We ran one-shot HSE06 on r2SCAN+rVV10 orbitals and geometries on a free-standing (100) film of 6 cation layers cut from antipolar orthorhombic (Pbca) HfO2 (indexed on a 10.0 × 5.2 × 5.0 Å cell, at -1.5% biaxial strain, bare) (remark: this method missed its lab check; the k-mesh can miss a band edge) and found that its ionisation energy from the bulk band edge (face with the higher vacuum level) is 8.96 eV and its E_vac − E_VBM(bulk) on the side with the lower vacuum level is 8.61 eV. We ran one-shot HSE06 on r2SCAN+rVV10 orbitals and geometries on a slab model of the monoclinic ZrO₂ (100) surface (P21/c, free-standing, 6 cation layers) (at +1.5% biaxial strain, bare) (remark: not checked against measurements; the k-mesh can miss a band edge) and found that its VBM depth below the mean vacuum level of the two faces is 8.28 eV, its mean electron affinity of the two faces is 3.24 eV and its calculated energy band gap (counting any surface states) is 5.04 eV. We ran one-shot HSE06 on r2SCAN+rVV10 orbitals and geometries on a vacuum-separated Hf₀.₅Zr₀.₅O₂ (001) slab containing 8 cation planes and constructed from the tetragonal structure (space group P42/nmc) (indexed on a 3.6 × 3.6 × 5.2 Å cell, Hf and Zr in alternate planes, bare) (remark: not checked against measurements; the k-mesh can miss a band edge) and found that its VBM depth below the mean vacuum level of the two faces is 8.39 eV, its mean electron affinity of the two faces is 3.08 eV and its calculated energy band gap (counting any surface states) is 5.31 eV.